First-principles data

LDA+SOC run on 1T-niobium disulfide in P-3m1, no. 164, +2% uniaxial deformation along [11-20] finished: DOS within ~0.2 eV of EF = 0.638 states/eV per atom, average Fermi velocity = 4.284 10⁵ m/s
DFT-PBEsol run on In3Pt7 in C2/m, no. 12, +0.8% uniaxial deformation along [010] finished: DOS within ~0.2 eV of EF = 0.562 states/eV per atom, strain energy = 0.439 meV atom⁻¹, uniaxial stress σ (positive in tension) = 1.040 GPa
r2SCAN-L run on MoSnSSe3 in Pm, no. 6 finished: DOS within ~0.2 eV of EF = 0.365 states/eV per atom
DFT-PBEsol run on bismuth-IV finished: DOS within ~0.2 eV of EF = 0.553 states/eV per atom
DFT (LDA) run on Al2In2PAs3 in Cmmm, no. 65 finished: DOS within ~0.2 eV of EF = 0.482 states/eV per atom
optB86b-vdW run on Rh2RuAl4 in R3m, +2% biaxial strain in the (0001) plane (remark: doubtful: the average over energy may be far from the value at the Fermi level itself, and can even change the other way) finished: DOS within ~0.2 eV of EF = 0.725 states/eV per atom
DFT-PBEsol run on NbFeLaBaO6 in Cm, no. 8 finished: DOS within ~0.2 eV of EF = 0.349 states/eV per atom, spin polarization near the Fermi level = -100 %, largest single-site spin moment (m_max) = 3.587 μ_B
OFR2 run on PbHgLa in P6_3mc, no. 186, keeping the EuHgPb lattice finished: DOS within ~0.2 eV of EF = 0.911 states/eV per atom
DFT-PBEsol run on Pt3TcO6 in Cmmm, no. 65 finished: DOS within ~0.2 eV of EF = 0.454 states/eV per atom
DFT-PBEsol run on HgPb4Te5 in I4/mmm, no. 139, (001) in-plane biaxial strain of -2% finished: DOS within ~0.2 eV of EF = 0.315 states/eV per atom, strain energy = 9.681 meV atom⁻¹, average in-plane stress (tensile positive) = -2.234 GPa
GW (G₀W₀@PBEsol) run on Nb in Fd-3m finished: DOS within ~0.2 eV of EF = 0.889 states/eV per atom
BLYP run on ZnMgPb2S4 in Pmmm, no. 47 finished: DOS within ~0.2 eV of EF = 0.140 states/eV per atom
MN12-L run on Ag2Au4Y in I4/mmm, no. 139 finished: DOS within ~0.2 eV of EF = 0.478 states/eV per atom
DFT-HSE06 run on lead telluride in Pm-3m, no. 221 finished: DOS within ~0.2 eV of EF = 0.440 states/eV per atom, average Fermi velocity = 6.581 10⁵ m/s
HSE12s run on CrTi7 in I4/mmm, no. 139 finished: DOS within ~0.2 eV of EF = 1.264 states/eV per atom
mBEEF run on CuPt2Ta in P4/mmm, no. 123 finished: DOS within ~0.2 eV of EF = 0.513 states/eV per atom, average Fermi velocity = 5.633 10⁵ m/s